## Zr<sub>3</sub>GeN [No. 63]
r²SCAN results
average interband dielectric loss factor ε″ over the 800–2500 nm band: 30

## Ti<sub>5</sub>MnCo<sub>4</sub> [No. 123]
r²SCAN results
average interband dielectric loss factor ε″ over the 800–2500 nm band: 20

## HfPd<sub>2</sub>Pt [No. 63]
r²SCAN results
average interband dielectric loss factor ε″ over the 800–2500 nm band: 20

## Y5CS4 [I4/mmm]
r²SCAN results
average interband dielectric loss factor ε″ over the 800–2500 nm band: 12